Calculated properties

Zr3Se4Te2, point defect V(Se)^0 (site 1 of 2) in a sheet, 27-atom cell by HSE -> CBM depth below vacuum 4.65 eV
Ga2Al3PAs4 [R3m, rhombohedral], (11-20) surface plane, 4.0 Å film by GGA-PBEsol -> CBM depth below vacuum 3.79 eV
Li4SrBi2 [R-3m], (11-20) surface, 4.8 Å film by HSE -> CBM depth below vacuum 2.53 eV
Cs2NaTiCl6 [Fm-3m, cubic], (110) surface plane, 7.3 Å film by r²SCAN -> CBM depth below vacuum 3.75 eV
Rb2AgCl7 [C2/m, monoclinic], (100) surface plane, 10.0 Å film by HISS -> CBM depth below vacuum 5.06 eV
Ca2Au2AsSb [P3m1], (11-20) surface, 6.8 Å film by r²SCAN -> CBM depth below vacuum 3.30 eV
YTeBr [Pmmn], sheet, 2 layers by LDA -> CBM depth below vacuum 4.38 eV
Sb2STe2 [R-3m, rhombohedral], two-dimensional (2D) nanosheet, 2 layers by LDA -> CBM depth below vacuum 4.58 eV
SrMgZn2F8 [Cmmm, orthorhombic], (010) surface plane, 7.0 Å film by GGA-PBEsol -> CBM depth below vacuum 3.30 eV
NaLuPo2 [R-3m, rhombohedral], (11-20) surface plane, 4.4 Å film by r²SCAN -> CBM depth below vacuum 3.16 eV
TlHfS2Cl [P2_1/m, monoclinic], (100) surface plane, 16.0 Å film by r²SCAN -> CBM depth below vacuum 3.96 eV
K2NaGaAs2, (010) film, about 7 Å thick, with Rb for the outermost K by HSE -> CBM depth below vacuum 0.99 eV
GeO2 (germanium oxide) [C2/m, monoclinic], (110) surface plane, 11.3 Å film by GGA-PBEsol -> CBM depth below vacuum 5.54 eV
MgBe2Se3 [Cc], (010) surface, 11.5 Å film by revTPSS -> CBM depth below vacuum 2.95 eV
CsAuF6 [R-3], (11-20) surface, 11.9 Å film by HISS -> CBM depth below vacuum 5.94 eV
Sn2PtSe6 [P-31m, trigonal], two-dimensional (2D) nanosheet, 2 layers by vdW-DF2 -> CBM depth below vacuum 4.99 eV